Task: estimate the r2SCAN+rVV10 result for CaNi (P63/mmc).
Answer: magnetization 0.025 T and spin polarisation P(EF) 29 %

Task: estimate the r2SCAN+rVV10 result for Sr2P (R-3m).
Answer: magnetization 0.077 T and spin polarisation P(EF) 33 %

Task: estimate the r2SCAN+rVV10 result for NbV2S6 (C2/m).
Answer: magnetization 0.18 T and spin polarisation P(EF) 60 %

Q: What does r2SCAN+rVV10 give for TlUTe2Br (P2_1/m)?
A: The magnetization is 0.13 T.

Task: estimate the r2SCAN+U+rVV10 result for Mo3SCl7 (P3m1).
Answer: magnetization 0.13 T

Task: estimate the r2SCAN+rVV10 result for SrEuI2F2 (P4mm).
Answer: magnetization 0.52 T

Task: estimate the r²SCAN result for cubic BiMn7O12.
Answer: magnetization 1.58 T and spin polarisation P(EF) 100 %

Task: estimate the r²SCAN result for Mn3Co4Si (I4/mmm).
Answer: magnetization 1.69 T and spin polarisation P(EF) 99 %

Task: estimate the r²SCAN result for Cr2ZrTaO8 (Cmmm).
Answer: magnetization 0.44 T and spin polarisation P(EF) 100 %

Q: What does r²SCAN give for GaCrTaO6 (P4_2nm)?
A: The magnetization is 0.25 T.

Q: What does r2SCAN+U+rVV10 give for Ag2MnCl6 (R-3)?
A: The magnetization is 0.18 T.

Q: What does r2SCAN+rVV10 give for Ba6InN (C2/m)?
A: The magnetization is 0.069 T and the spin polarisation P(EF) is 85 %.

Task: estimate the r²SCAN result for Cu2V6O15 (P-1).
Answer: magnetization 0.027 T and spin polarisation P(EF) 17 %

Q: What does r2SCAN+U give for Ca3NiMnO6 (R-3c)?
A: The magnetization is 0.092 T.

Task: estimate the r²SCAN result for MnV3(PO4)4 (Pm).
Answer: magnetization 0.42 T and spin polarisation P(EF) 100 %

Q: What does r²SCAN give for CaV4O8 (Cm)?
A: The magnetization is 0.50 T and the spin polarisation P(EF) is 100 %.

Task: estimate the r2SCAN+U result for AlVF6 (R-3).
Answer: magnetization 0.25 T

Q: What does r²SCAN give for SrTiVO5 (C2/c)?
A: The magnetization is 0.11 T and the spin polarisation P(EF) is 100 %.

Task: estimate the r2SCAN+U+rVV10 result for TiOI (Pmmn).
Answer: magnetization 0.18 T

Q: What does r²SCAN give for V8O15 (P-1)?
A: The magnetization is 0.51 T and the spin polarisation P(EF) is 100 %.

Task: estimate the r2SCAN+rVV10 result for MnF5 (Pnma).
Answer: magnetization 0.30 T

Q: What does r²SCAN give for BaV6O11 (P6_3/mmc)?
A: The magnetization is 0.60 T and the spin polarisation P(EF) is 100 %.

Task: estimate the r²SCAN result for LuNiO3 (lutetium nickelate) (Imma).
Answer: magnetization 0.23 T and spin polarisation P(EF) 100 %

Task: estimate the r²SCAN result for cubic Laves phase YFe2.
Answer: magnetization 0.86 T and spin polarisation P(EF) -75 %
Measurements on it find a saturation moment per atom of 0.97 μB.

Task: estimate the r²SCAN result for Cu2NiMn3O8 (R-3m).
Answer: magnetization 0.58 T
In the lab, CuNi0.5Mn1.5O4 (alloy, spinel) shows a saturation moment per atom of 0.45 μB (4.2 K).

Task: estimate the r2SCAN+U+rVV10 result for CrO(PO4) (P4/n).
Answer: magnetization 0.15 T

Task: estimate the r2SCAN+U+rVV10 result for CrIrCl6 (C2).
Answer: magnetization 0.20 T

Task: estimate the r2SCAN+U result for Ca2NiRuO6 (C2/m).
Answer: magnetization 0.41 T and spin polarisation P(EF) 100 %

Task: estimate the r2SCAN+rVV10 result for PbGa2PaBr8 (P2/m).
Answer: magnetization 0.027 T

Q: What does r²SCAN give for ZrMn4Al8 (I4/mmm)?
A: The magnetization is 0.58 T and the spin polarisation P(EF) is -42 %.

Q: What does r2SCAN+U give for La16Ni8O33 (I-4)?
A: The magnetization is 0.21 T and the spin polarisation P(EF) is 100 %.

Q: What does r2SCAN+rVV10 give for Sr2CuAl (R3m)?
A: The magnetization is 0.026 T and the spin polarisation P(EF) is 28 %.